Computed values

formula	space group	expt.	method	E_form [eV atom⁻¹]
Th3P4-type Zr3N4	-	-	OFR2	-1.75
type-I clathrate Au3Ba4Ge20	-	-	B3LYP	-0.30
beta-MoMgO4	-	formation enthalpy -1400.1 kJ/mol (298 K)	r2SCAN	-2.49
CaC2	I4/mmm	formation enthalpy -0.207 eV/atom (C11, 298 K)	LAK	-0.12